Computed values

Within PET-OMAD-S+D3(BJ) (machine-learned potential), Cd2SSe (space group R3m) is found to have a ΔHf of -0.57 eV per atom. a (1 1 0)-oriented ZnCdO2 surface (space group P4/mmm, #123) (11.5 Å film) was studied in PBEsol+D4, where its surface energy per unit area equals 0.75 J m⁻².